Calculated properties

Compound  Symmetry  System  Functional  Frequency at which the normalised accumulated lattice thermal conductivity for 100 nm crystallites reaches 50% [cm-1]  Frequency at which the normalised accumulated lattice thermal conductivity for 100 nm crystallites reaches 90% [cm-1]
orthorhombic PtK2As2  Cmcm  300 K  r2SCAN+rVV10  32  107
ScAlSe3  Pnma  at 600 K  r2SCAN+rVV10  55  114
monoclinic W2BaO6  C2/m  600 K  r2SCAN+U  58  405
orthorhombic FePS  Pmn21  300 K  r²SCAN  184  299
4H-PbI2  -  300 K  r2SCAN+rVV10  27  86
orthorhombic Y2S3  Pnma  300 K  r²SCAN  81  168
tetragonal TaNiO4  I41md  300 K  r2SCAN+U  100  287
K4Na2SbAs  P-6m2  at 300 K  r2SCAN+rVV10  43  99
monoclinic GaInZnSe2S2  C2  300 K  r²SCAN  48  85
orthorhombic CuSi2P3  Imm2  600 K  r²SCAN  100  205
hexagonal SnNaN  P63mc  600 K  r2SCAN+rVV10  105  165
tetragonal IrZnSbO6  P42nm  600 K  r²SCAN  91  207
cubic ZrRu2Ge  Fm-3m  600 K  r²SCAN  134  205
hexagonal WTeSe  P-6m2  300 K  r2SCAN+rVV10  73  111
trigonal Gd2CF2  P-3m1  600 K  r²SCAN  83  318
orthorhombic AlMnGe  Pnma  300 K  r²SCAN  84  174